When TbDyO2(CN2) (P3m1) is calculated with r2SCAN shifted to the HSE06 gap (remark: 4f levels left out), the direct absorption edge (α = 1 μm⁻¹) is 5.92 eV, the theoretical onset–gap separation (E_onset − E_gap) is 0.75 eV, the direct absorption edge (α = 10 μm⁻¹) is 6.27 eV, the 589 nm absorption coefficient due to k-conserving transitions is 0.00 per μm and the limiting efficiency of a 0.5-micrometre-thick solar cell based on the direct absorption spectrum is 0.0 %.